Relaxed structures from a DFT study of AlClF2 adsorbed on Al-terminated NiAl(100)

They can include metastable forms and reference structures, such as a clean host or a free molecule. Learned potentials proposed many of the starting structures, and made any amorphous part.

A slab (Al49ClF2Ni36), relaxed in rev-vdW-DF2 with the first 48 atoms held:
88
Lattice="10.3862 0 0 -3.9947 9.5872 0 0 0 25" pbc="T T F"
Al 1.997 0.4 6
Al 5.992 1.198 6
Al -0.399 1.997 6
Al 3.595 2.796 6
Al 7.59 3.595 6
Al 1.198 4.394 6
Al 5.193 5.193 6
Al -1.198 5.992 6
Al 2.796 6.791 6
Al 6.791 7.59 6
Al 0.399 8.389 6
Al 4.394 9.188 6
Ni 0 0 7.44
Ni 3.995 0.799 7.44
Ni 7.989 1.598 7.44
Ni 1.598 2.397 7.44
Ni 5.593 3.196 7.44
Ni -0.799 3.995 7.44
Ni 3.196 4.794 7.44
Ni 7.19 5.593 7.44
Ni 0.799 6.392 7.44
Ni 4.794 7.19 7.44
Ni -1.598 7.989 7.44
Ni 2.397 8.788 7.44
Al 1.997 0.4 8.881
Al 5.992 1.198 8.881
Al -0.399 1.997 8.881
Al 3.595 2.796 8.881
Al 7.59 3.595 8.881
Al 1.198 4.394 8.881
Al 5.193 5.193 8.881
Al -1.198 5.992 8.881
Al 2.796 6.791 8.881
Al 6.791 7.59 8.881
Al 0.399 8.389 8.881
Al 4.394 9.188 8.881
Ni 0 0 10.321
Ni 3.995 0.799 10.321
Ni 7.989 1.598 10.321
Ni 1.598 2.397 10.321
Ni 5.593 3.196 10.321
Ni -0.799 3.995 10.321
Ni 3.196 4.794 10.321
Ni 7.19 5.593 10.321
Ni 0.799 6.392 10.321
Ni 4.794 7.19 10.321
Ni -1.598 7.989 10.321
Ni 2.397 8.788 10.321
Al 5.199 5.188 11.742
Al 2.789 6.795 11.742
Al 2.019 0.407 11.767
Al 5.992 1.199 11.783
Al -0.4 2.02 11.767
Al 3.583 2.777 11.771
Al 7.597 3.589 11.778
Al 1.185 4.376 11.771
Al -1.198 5.992 11.783
Al 6.798 7.595 11.768
Al 0.391 8.393 11.778
Al 4.396 9.196 11.768
Ni 4.788 7.183 13.148
Ni 0.032 0.048 13.196
Ni 5.558 3.224 13.204
Ni 3.196 4.794 13.173
Ni 7.18 5.594 13.245
Ni 0.838 6.371 13.204
Ni 2.402 8.779 13.245
Ni 4.021 0.79 13.346
Ni 8.025 1.556 13.29
Ni 1.581 2.372 13.33
Ni -0.817 4.016 13.347
Ni -1.651 8.006 13.29
Al 2.039 0.383 14.633
Al 6.024 1.216 14.623
Al -0.43 2.029 14.633
Al 3.602 2.841 14.607
Al 7.525 3.598 14.592
Al 1.237 4.418 14.607
Al 5.162 5.215 14.6
Al -1.194 6.029 14.623
Al 2.829 6.771 14.6
Al 0.427 8.33 14.592
Al 6.702 7.563 14.652
Al 4.404 9.095 14.652
F 1.666 0.226 16.425
F -0.432 1.625 16.425
Al 6.258 9.386 16.716
Cl 6.034 9.049 18.786

A slab (Al49ClF2Ni36), relaxed in rev-vdW-DF2 with the first 48 atoms held:
88
Lattice="10.3862 0 0 -3.9947 9.5872 0 0 0 25" pbc="T T F"
Al 1.997 0.4 6
Al 5.992 1.198 6
Al -0.399 1.997 6
Al 3.595 2.796 6
Al 7.59 3.595 6
Al 1.198 4.394 6
Al 5.193 5.193 6
Al -1.198 5.992 6
Al 2.796 6.791 6
Al 6.791 7.59 6
Al 0.399 8.389 6
Al 4.394 9.188 6
Ni 0 0 7.44
Ni 3.995 0.799 7.44
Ni 7.989 1.598 7.44
Ni 1.598 2.397 7.44
Ni 5.593 3.196 7.44
Ni -0.799 3.995 7.44
Ni 3.196 4.794 7.44
Ni 7.19 5.593 7.44
Ni 0.799 6.392 7.44
Ni 4.794 7.19 7.44
Ni -1.598 7.989 7.44
Ni 2.397 8.788 7.44
Al 1.997 0.4 8.881
Al 5.992 1.198 8.881
Al -0.399 1.997 8.881
Al 3.595 2.796 8.881
Al 7.59 3.595 8.881
Al 1.198 4.394 8.881
Al 5.193 5.193 8.881
Al -1.198 5.992 8.881
Al 2.796 6.791 8.881
Al 6.791 7.59 8.881
Al 0.399 8.389 8.881
Al 4.394 9.188 8.881
Ni 0 0 10.321
Ni 3.995 0.799 10.321
Ni 7.989 1.598 10.321
Ni 1.598 2.397 10.321
Ni 5.593 3.196 10.321
Ni -0.799 3.995 10.321
Ni 3.196 4.794 10.321
Ni 7.19 5.593 10.321
Ni 0.799 6.392 10.321
Ni 4.794 7.19 10.321
Ni -1.598 7.989 10.321
Ni 2.397 8.788 10.321
Al 2.005 0.395 11.742
Al -0.405 2.003 11.742
Al 5.992 1.198 11.782
Al 3.608 2.814 11.77
Al 7.583 3.602 11.777
Al 1.21 4.414 11.771
Al 5.194 5.17 11.767
Al -1.199 5.993 11.784
Al 2.774 6.783 11.767
Al 6.789 7.582 11.769
Al 0.406 8.384 11.779
Al 4.387 9.182 11.767
Ni 0.006 0.009 13.148
Ni 3.957 0.819 13.202
Ni 7.999 1.597 13.241
Ni 1.597 2.397 13.174
Ni -0.764 3.968 13.206
Ni 4.761 7.142 13.195
Ni 5.612 3.171 13.347
Ni 3.211 4.818 13.327
Ni 7.154 5.635 13.292
Ni 0.771 6.4 13.35
Ni -1.606 7.997 13.252
Ni 2.448 8.771 13.288
Al 1.966 0.421 14.599
Al 5.989 1.159 14.625
Al -0.371 1.975 14.601
Al 3.556 2.772 14.605
Al 7.655 3.592 14.591
Al 1.192 4.35 14.608
Al 5.222 5.157 14.63
Al -1.232 5.973 14.626
Al 2.755 6.808 14.629
Al 0.372 8.448 14.594
Al 6.776 7.684 14.655
Al 4.481 9.216 14.65
F 5.219 5.558 16.423
F 3.132 6.972 16.419
Al 4.934 7.383 16.716
Cl 5.136 7.716 18.788

A slab (Al49ClF2Ni36), relaxed in rev-vdW-DF2 with the first 48 atoms held:
88
Lattice="10.3862 0 0 -3.9947 9.5872 0 0 0 25" pbc="T T F"
Al 1.997 0.4 6
Al 5.992 1.198 6
Al -0.399 1.997 6
Al 3.595 2.796 6
Al 7.59 3.595 6
Al 1.198 4.394 6
Al 5.193 5.193 6
Al -1.198 5.992 6
Al 2.796 6.791 6
Al 6.791 7.59 6
Al 0.399 8.389 6
Al 4.394 9.188 6
Ni 0 0 7.44
Ni 3.995 0.799 7.44
Ni 7.989 1.598 7.44
Ni 1.598 2.397 7.44
Ni 5.593 3.196 7.44
Ni -0.799 3.995 7.44
Ni 3.196 4.794 7.44
Ni 7.19 5.593 7.44
Ni 0.799 6.392 7.44
Ni 4.794 7.19 7.44
Ni -1.598 7.989 7.44
Ni 2.397 8.788 7.44
Al 1.997 0.4 8.881
Al 5.992 1.198 8.881
Al -0.399 1.997 8.881
Al 3.595 2.796 8.881
Al 7.59 3.595 8.881
Al 1.198 4.394 8.881
Al 5.193 5.193 8.881
Al -1.198 5.992 8.881
Al 2.796 6.791 8.881
Al 6.791 7.59 8.881
Al 0.399 8.389 8.881
Al 4.394 9.188 8.881
Ni 0 0 10.321
Ni 3.995 0.799 10.321
Ni 7.989 1.598 10.321
Ni 1.598 2.397 10.321
Ni 5.593 3.196 10.321
Ni -0.799 3.995 10.321
Ni 3.196 4.794 10.321
Ni 7.19 5.593 10.321
Ni 0.799 6.392 10.321
Ni 4.794 7.19 10.321
Ni -1.598 7.989 10.321
Ni 2.397 8.788 10.321
Al 2.013 0.413 11.763
Al 5.991 1.202 11.768
Al -0.375 1.999 11.765
Al 3.573 2.803 11.762
Al 7.587 3.595 11.77
Al 1.202 4.398 11.787
Al 5.178 5.211 11.762
Al -1.211 5.977 11.764
Al 2.794 6.784 11.786
Al 6.785 7.57 11.763
Al 0.408 8.406 11.764
Al 4.403 9.166 11.764
Ni 8.008 1.587 13.158
Ni 5.547 3.226 13.195
Ni 0.74 6.431 13.236
Ni -1.584 7.981 13.189
Ni -3.961 9.565 13.188
Ni 4.038 0.846 13.278
Ni 1.588 2.399 13.328
Ni -0.803 3.978 13.258
Ni 3.219 4.778 13.33
Ni 7.164 5.534 13.278
Ni 4.787 7.2 13.326
Ni 2.411 8.796 13.251
Al 2.001 0.357 14.583
Al -0.413 1.954 14.62
Al 3.566 2.77 14.632
Al 1.17 4.439 14.61
Al 5.205 5.234 14.63
Al -1.239 5.987 14.606
Al 2.744 6.801 14.609
Al 6.832 7.603 14.583
Al 0.391 8.429 14.605
Al 4.427 9.218 14.62
Al 6.083 1.207 14.65
Al 7.613 3.506 14.659
F 3.978 2.764 16.424
F 5.361 4.87 16.426
Al 5.799 3.076 16.718
Cl 6.137 2.838 18.787

A slab (Al49ClF2Ni36), relaxed in rev-vdW-DF2 with the first 48 atoms held:
88
Lattice="10.3862 0 0 -3.9947 9.5872 0 0 0 25" pbc="T T F"
Al 1.997 0.4 6
Al 5.992 1.198 6
Al -0.399 1.997 6
Al 3.595 2.796 6
Al 7.59 3.595 6
Al 1.198 4.394 6
Al 5.193 5.193 6
Al -1.198 5.992 6
Al 2.796 6.791 6
Al 6.791 7.59 6
Al 0.399 8.389 6
Al 4.394 9.188 6
Ni 0 0 7.44
Ni 3.995 0.799 7.44
Ni 7.989 1.598 7.44
Ni 1.598 2.397 7.44
Ni 5.593 3.196 7.44
Ni -0.799 3.995 7.44
Ni 3.196 4.794 7.44
Ni 7.19 5.593 7.44
Ni 0.799 6.392 7.44
Ni 4.794 7.19 7.44
Ni -1.598 7.989 7.44
Ni 2.397 8.788 7.44
Al 1.997 0.4 8.881
Al 5.992 1.198 8.881
Al -0.399 1.997 8.881
Al 3.595 2.796 8.881
Al 7.59 3.595 8.881
Al 1.198 4.394 8.881
Al 5.193 5.193 8.881
Al -1.198 5.992 8.881
Al 2.796 6.791 8.881
Al 6.791 7.59 8.881
Al 0.399 8.389 8.881
Al 4.394 9.188 8.881
Ni 0 0 10.321
Ni 3.995 0.799 10.321
Ni 7.989 1.598 10.321
Ni 1.598 2.397 10.321
Ni 5.593 3.196 10.321
Ni -0.799 3.995 10.321
Ni 3.196 4.794 10.321
Ni 7.19 5.593 10.321
Ni 0.799 6.392 10.321
Ni 4.794 7.19 10.321
Ni -1.598 7.989 10.321
Ni 2.397 8.788 10.321
Al 2.813 6.791 11.749
Al 1.996 0.395 11.781
Al 6.008 1.209 11.767
Al -0.412 2.008 11.774
Al 3.59 2.795 11.754
Al 7.599 3.621 11.796
Al 1.186 4.377 11.768
Al 5.214 5.201 11.767
Al -1.205 5.972 11.795
Al 6.789 7.586 11.766
Al 0.378 8.373 11.753
Al 4.391 9.196 11.753
Ni -0.001 0.006 13.243
Ni 4.02 0.795 13.223
Ni 5.574 3.2 13.215
Ni 3.208 4.804 13.179
Ni 0.84 6.361 13.205
Ni 2.346 8.767 13.167
Ni 8.008 1.655 13.317
Ni 1.573 2.371 13.253
Ni 4.823 7.187 13.286
Ni -1.634 7.98 13.267
Ni -0.779 3.954 13.376
Ni 7.174 5.665 13.358
Al 4.298 9.182 14.498
Al 5.979 1.191 14.607
Al 3.591 2.814 14.586
Al 7.542 3.637 14.632
Al 1.263 4.391 14.609
Al 5.156 5.169 14.613
Al -1.143 6.003 14.618
Al 2.804 6.792 14.602
Al 0.413 8.353 14.591
Al 2.131 0.42 14.664
Al -0.385 1.941 14.687
Al 6.768 7.662 14.684
F -0.333 1.455 16.494
F 6.625 8.12 16.493
Al 0.996 0.198 16.889
Cl 1.207 0.235 18.986

A slab (Al49ClF2Ni36), relaxed in rev-vdW-DF2 with the first 48 atoms held:
88
Lattice="10.3862 0 0 -3.9947 9.5872 0 0 0 25" pbc="T T F"
Al 1.997 0.4 6
Al 5.992 1.198 6
Al -0.399 1.997 6
Al 3.595 2.796 6
Al 7.59 3.595 6
Al 1.198 4.394 6
Al 5.193 5.193 6
Al -1.198 5.992 6
Al 2.796 6.791 6
Al 6.791 7.59 6
Al 0.399 8.389 6
Al 4.394 9.188 6
Ni 0 0 7.44
Ni 3.995 0.799 7.44
Ni 7.989 1.598 7.44
Ni 1.598 2.397 7.44
Ni 5.593 3.196 7.44
Ni -0.799 3.995 7.44
Ni 3.196 4.794 7.44
Ni 7.19 5.593 7.44
Ni 0.799 6.392 7.44
Ni 4.794 7.19 7.44
Ni -1.598 7.989 7.44
Ni 2.397 8.788 7.44
Al 1.997 0.4 8.881
Al 5.992 1.198 8.881
Al -0.399 1.997 8.881
Al 3.595 2.796 8.881
Al 7.59 3.595 8.881
Al 1.198 4.394 8.881
Al 5.193 5.193 8.881
Al -1.198 5.992 8.881
Al 2.796 6.791 8.881
Al 6.791 7.59 8.881
Al 0.399 8.389 8.881
Al 4.394 9.188 8.881
Ni 0 0 10.321
Ni 3.995 0.799 10.321
Ni 7.989 1.598 10.321
Ni 1.598 2.397 10.321
Ni 5.593 3.196 10.321
Ni -0.799 3.995 10.321
Ni 3.196 4.794 10.321
Ni 7.19 5.593 10.321
Ni 0.799 6.392 10.321
Ni 4.794 7.19 10.321
Ni -1.598 7.989 10.321
Ni 2.397 8.788 10.321
Al 4.4 9.19 11.747
Al 2.027 0.413 11.774
Al 5.983 1.207 11.767
Al -0.398 1.995 11.783
Al 3.59 2.792 11.797
Al 7.572 3.606 11.761
Al 1.189 4.376 11.762
Al 5.189 5.171 11.776
Al -1.205 5.98 11.755
Al 2.8 6.8 11.751
Al 6.795 7.588 11.766
Al 0.406 8.405 11.757
Ni 0.048 0.015 13.227
Ni 7.973 1.625 13.232
Ni 3.137 4.817 13.236
Ni 0.812 6.392 13.163
Ni 4.795 7.17 13.2
Ni -1.58 7.983 13.193
Ni 4.045 0.8 13.329
Ni 1.557 2.387 13.315
Ni -0.83 3.954 13.254
Ni 7.184 5.604 13.293
Ni 2.41 8.818 13.261
Ni 5.601 3.168 13.351
Al 4.452 9.162 14.519
Al 2.035 0.365 14.622
Al 3.563 2.828 14.621
Al 7.588 3.656 14.613
Al 1.147 4.419 14.607
Al 5.14 5.21 14.597
Al -1.155 6.015 14.565
Al 2.784 6.817 14.597
Al 6.804 7.601 14.614
Al 0.402 8.34 14.589
Al 6.033 1.171 14.665
Al -0.4 1.934 14.746
F 7.741 3.612 16.451
Cl 6.53 0.979 16.956
Al 8.656 2.09 16.954
F 8.98 2.182 18.582
